Simulation summary

S_Mo in freestanding 1L MoS₂ (2H phase, biaxial strain ε = +2%)
functional: rev-vdW-DF2
remark: not checked against measurements
formation energy when neutral (from α-S and bcc Mo): 5.63 eV
formation energy when neutral (Mo-rich): 6.95 eV
formation energy when neutral (S-rich): 2.99 eV